Simulation summary

formula, space group, system, theory, result
PbHfSr2O6, "Fm-3m, #225", at p = 5 GPa, PET-OMAD-S (machine-learned potential), bulk modulus B_0 167 GPa
NiAs-type NiTe, P63/mmc, -, PBE, D(E_F) 0.577 states/eV per atom; mean Fermi speed 5.072 10⁵ m/s